Calculated properties

tetragonal Ni$_{4}$Cu (I4/m), (110) surface plane, 7.8 Å thick layer / HSE12s (remark: doubtful) / work function 4.02 eV
rhombohedral Fe$_{3}$CoNi (R3m) / PET-OMat-S (machine-learned potential) (remark: not the ground state) / formation energy 0.05 eV per atom
Mn$_{2}$Rh$_{3}$Ge, (010) slab, around 13 Å in thickness, indices relative to the ordered structure's axes, outermost Mn exchanged for Re / HSEsol / net magnetic moment 1.42 μB per atom
trigonal TaW$_{3}$Mo$_{2}$N$_{6}$ (P3m1), Cr dopant on a Mo site (site 1 of 2), 25% Cr-doped / PBEsol+DMFT / largest lasting moment of a d shell in the paramagnet 1.890 μB / largest instantaneous moment of a d shell 2.468 μB
Cu3Au-type Pt$_{3}$Sn, (311) surface plane, 6.0 Å thick layer / DFT (PBEsol) / work function 4.98 eV
rhombohedral Fe$_{3}$Ge$_{2}$ (R-3m), (10-11) surface plane, 16.7 Å thick layer / DFT (PBEsol) / mean distance to the nearest neighbour 2.418 Å / distance between the film's outermost nuclei 15.82 Å / shortest distance between two atoms 2.347 Å
orthorhombic TaCuGe (Pnma) / DFT (PBEsol) / bulk modulus 191 GPa
tetragonal RuPt$_{4}$Pd$_{3}$ (I4/mmm) / HSEsol / density of states within about 0.4 eV of the Fermi level 1.047 states/eV per atom
monoclinic CuI$_{2}$O$_{6}$ (P2$_{1}$), S dopant on an O site (site 3 of 6), 1 of 24 replaced / r²SCAN+rVV10 / net spin moment of the cell 4 μB / largest spin moment on one atom 0.709 μB
monoclinic ordered Mg$_{0.4}$Cd$_{0.6}$S$_{0.2}$Se$_{0.8}$ (Cm), neutral Mg vacancy defect (next to 3 S and 1 Se), 30-atom supercell / HSE06 hybrid DFT / calculated gap between filled and empty levels 0.000 eV / largest spin moment on one atom 0.329 μB
tetragonal MgTi$_{4}$Rh$_{5}$ (P4/mmm), (110) surface plane, 4.4 Å thick layer / r²SCAN+SOC (remark: doubtful: it includes the strain energy of another functional's geometry) / surface energy 1.75 J/m²
monoclinic Sr$_{2}$Pd$_{6}$BSi (C2/m), neutral H interstitial defect, 30-atom supercell / r2SCAN meta-GGA / largest shift of a host atom 0.050 Å
Si2CSn (Fmm2), (100) surface, 16.5 Å film / HSE06 hybrid DFT (remark: doubtful: it includes the strain energy of another functional's geometry) / surface energy 1.04 J/m²
Cs2PbCl2IBr (Fmm2) / r2SCAN meta-GGA / volume 43.1 Å³ per atom
MnFe2Ge (F-43m) / PET-OMat-S (machine-learned potential) / bulk modulus 75 GPa
orthorhombic Ca$_{2}$MgSe$_{3}$ (Immm), As dopant on a Se site (site 2 of 2), 1 of 15 replaced / r2SCAN meta-GGA / lattice constant a 4.112 Å / lattice constant b 5.863 Å / lattice constant c 12.14 Å / mean distance from the doped site to its 6 nearest neighbours 2.925 Å / change in volume per atom 0.398 %
orthorhombic ordered In$_{0.5}$Ga$_{0.5}$BP$_{2}$ (Amm2) / r2SCAN meta-GGA / lattice constant a 3.539 Å / lattice constant b 7.101 Å / lattice constant c 10.71 Å
cubic ordered Sr$_{0.5}$Ca$_{0.5}$Ga$_{2}$ (F-43m) / mBEEF (remark: doubtful) / density of states within about 0.4 eV of the Fermi level 0.527 states/eV per atom
triclinic ordered Hf$_{2}$Ta$_{0.5}$Nb$_{0.5}$Se$_{3}$Te$_{3}$ (P1) / r²SCAN+D3(BJ) / formation energy -1.04 eV per atom
tetragonal PuTe$_{2}$ (P4/nmm), (101) surface plane, 7.8 Å thick layer / DFT-LDA / calculated band gap 0.00 eV
Si3C (P-6m2), P substituting for C, 1 in 8 / DFT (PBEsol) / density of states within about 0.4 eV of the Fermi level 0.167 states/eV per atom
monoclinic Cu$_{2}$HgSnSe$_{3}$Te (Cm) / r2SCAN meta-GGA / lattice constant a 8.448 Å / lattice constant b 8.429 Å / lattice constant c 7.187 Å / density 6.461 g/cm³ / mean distance to the nearest neighbour 2.497 Å / mean distance from Hg to its 4 nearest neighbours 2.732 Å
hexagonal Pd$_{6}$AuSn (P-6m2) / r2SCAN meta-GGA / volume 15.8 Å³ per atom
tetragonal Ti$_{2}$PtSi$_{2}$ (P4/mbm), (100) surface plane, 9.3 Å thick layer / DFT (PBEsol) / surface energy 2.28 J/m²
tetragonal MgPtGa$_{3}$ (I4mm) / MS-PBEl / density of states within about 0.4 eV of the Fermi level 0.330 states/eV per atom
tetragonal PdCu$_{8}$ (I4/mmm), (100) surface plane, 7.6 Å thick layer / EAM (force field) / surface energy 1.71 J/m²
BiAsSe (Pnma), (110) surface, 3.5 Å film / DFT (PBEsol) / calculated band gap 0.57 eV
cubic Cu$_{3}$AsS$_{4}$ (P-43m), neutral Zn interstitial defect, pure-element reservoirs, 32-atom supercell / r2SCAN meta-GGA (remark: doubtful: a label or description may not fit the structure that was computed) / formation energy 0.34 eV
trigonal CoCuIn$_{3}$ (P3m1), (11-20) surface plane, 8.8 Å thick layer / DFT-LDA (remark: doubtful: it includes the strain energy of another functional's geometry) / surface energy 1.26 J/m²
tetragonal Sn$_{2}$TiO$_{4}$ (P4$_{2}$/mbc), Hf dopant on a Sn site, 1 of 8 replaced / AM05+U+SOC (remark: doubtful: the moment doesn't fit the electron count, so bands are partly filled on this k-mesh) / net spin moment of the cell 1.051 μB / largest spin moment on one atom 0.235 μB / largest orbital moment on one atom, in size 0.035 μB
tetragonal Ru$_{4}$CuAl$_{5}$ (P4/mmm) / r2SCAN meta-GGA / density of states within about 0.2 eV of the Fermi level 0.538 states/eV per atom
rhombohedral Sr$_{2}$BiI (R-3m) / HSEsol / calculated smallest direct gap 1.477 eV